r²SCAN molecular dynamics run on Si(100)-(2×1):Cl (one Cl per dimer atom) after exchange of 6.8 Cl per nm² for F, one impact of a neutral 25 eV Ar atom, 0° incidence (along the normal), aimed 0.1 Å from the top Si atom, passing an F 1.5 Å above the top at 0.59 Å and an Si at the top at 0.10 Å, slab temperature 0 K (remark: not checked against measurements; one trajectory, not a mean) finished: final kinetic energy of the scattered Ar atom = 0.75 eV, retained energy fraction of reflected Ar = 3.0 %, exit angle of the scattered Ar from the surface normal = 6 degrees, total scattering angle of reflected Ar with respect to the incident beam direction = 174 degrees